PBEsol+SOC gives Co5Ni3 (Cmmm, orthorhombic) an electronic DOS in a window of about ±0.2 eV centered on the Fermi energy of 1.132 states/eV per atom, a largest local spin magnetic moment μ_spin of 1.674 μ_B and a maximum absolute local orbital moment of 0.079 μ_B. LAK gives ZrSn2S4Se2 (Cm, monoclinic) ([010] axis strained uniaxially by +2.4%) a calculated energy gap of 1.26 eV. B1WC predicts that Ge2Sn2SeTe3 (C2/m) (remark: doubtful) has a calculated energy gap of 0.49 eV. DFT-PBEsol gives BaSbO3 (C2/m, monoclinic) a ΔE_f of -2.16 eV/atom. DFT-HSE06 predicts that Zn3Cd2S2Te3 (Cm, monoclinic) has a calculated minimum vertical band gap of 1.504 eV. rev-vdW-DF2 gives Sr2BiSbO4BrCl (Pm, monoclinic) (8 GPa) a calculated energy gap of 3.30 eV. DFT-r2SCAN predicts that TaNb2Si2 (P4/mbm) (+0.8% biaxial strain in the (110) plane) has a lattice parameter a of 6.716 Å, a cell length c of 3.531 Å, a density ρ of 8.819 g/cm3, an average nearest-neighbor distance of 2.536 Å, a shortest bond length from Si to its first coordination sphere of 2.413 Å and a distance from Si to its farthest first-shell neighbor of 2.698 Å. SCAN+rVV10 gives Sc5BiSe4 (Immm, orthorhombic) (remark: doubtful: it includes the strain energy of another functional's geometry) a ΔE_f of -1.57 eV/atom.